Simulation summary

HSE06 run on rhombohedral Y₂SiS (#166) finished: atomic volume = 23.3 Å³/atom
PBEsol run on orthorhombic MoNAs (#36) finished: Debye temperature from elastic constants = 554.6 K